{"formula": "cobalt nickel silicide CoNiSi", "sg": "Pnma, #62", "case": "(110) facet, 5.9 Å thick", "xc": "HSE03", "remark": "doubtful: it includes the strain energy of another functional's geometry", "E_surf [J/m²]": 1.11}
{"formula": "intermetallic PtCu(001) slab", "sg": "I41/amd, #141", "case": "15.2 Å thick", "xc": "r²SCAN+SOC", "E_surf [J/m²]": 2.01}
{"formula": "Ga5PSb4(100) slab", "sg": "Imm2, #44", "case": "8.5 Å thick", "xc": "hybrid DFT (HSE06)", "E_surf [J/m²]": 0.52}
{"formula": "Heusler TiCu2Al(110) slab", "case": "6.3 Å thick", "xc": "HISS", "remark": "doubtful: it includes the strain energy of another functional's geometry", "E_surf [J/m²]": 2.06}